Compound  Space group  System  Theory  V/N [Å3/atom]
Si7C  P3m1  +0.8% uniaxial strain along [11-20]  PET-MAD-S 1.6 (machine-learned potential)  17.7